First-principles data

| Compound | Case | Functional | Remark | Result |
|---|---|---|---|---|
| a shorted capacitor of tetragonal (P4mm) BaTiO3 (001) on SrO-ended SrRuO3(001) and under Pd(001) | 17 cation planes thick, ending in TiO2, cubic perovskite SrRuO3 and fcc Pd strained to fit the film, abrupt single-domain model, polarized away from the top interface, reached by spontaneous reversal from the opposite polarity, at the interface that the polarization points toward | r2SCAN+rVV10 | not checked against measurements | areal density of contacts from the film's Ti to the electrode's O 6.4 per nm²; shortest length of contacts from the film's Ti to the electrode's O 1.82 Å; mean length of contacts from the film's Ti to the electrode's O 1.82 Å; areal density of contacts from the film's O to the electrode's Sr 25.4 per nm²; shortest length of contacts from the film's O to the electrode's Sr 2.83 Å; mean length of contacts from the film's O to the electrode's Sr 2.83 Å |
| grain boundary diffusion of S along the Σ7 (321)[-111] symmetric tilt boundary in fcc Ir | - | GGA-PBEsol | the same calculation in r2SCAN missed its lab check | migration barrier of the pair of substitutional S and a vacancy on Ir sites (along [-111]) 1.81 eV; migration barrier of the pair of substitutional S and a vacancy on Ir sites (along [1-45]) 2.10 eV; migration barrier of the S interstitial or interstitialcy (along [-111]) 1.32 eV; migration barrier of the S interstitial or interstitialcy (along [1-45]) 1.88 eV |
| aqueous-phase reaction of HF with the cyclic silicon nitride cluster SiF2NH(SiH2NH) that breaks the Si–N bond of SiF2-NH | extra explicit waters: 3, etchant: 1 M, mechanism: associative | DLPNO-CCSD(T)/CBS//B3LYP-D4 plus ωB97M-V/SMD solvation | this method missed its lab check | Gibbs energy of the reactant complex relative to the separated reactants (25 °C) 33.0 kJ/mol; Gibbs energy of the first transition state relative to the separated reactants (Si-F forms and H transfer, 25 °C) 39.5 kJ/mol; Gibbs energy of the first intermediate relative to the separated reactants (adduct, 25 °C) 26.5 kJ/mol; Gibbs energy of the second intermediate relative to the separated reactants (adduct, 25 °C) -75.6 kJ/mol; Gibbs energy of the product complex relative to the separated reactants (25 °C) -135.9 kJ/mol |
| c-indium(III) oxide | N interstitial (N_i), net magnetization 0 μB (q = +3), 1 μB (q = +2) | HSE | the host also self-traps holes; such barriers missed their lab check, and real ones can be far lower | classical capture barrier from the configuration-coordinate curves (hole capture at charge +2) 0.04 eV |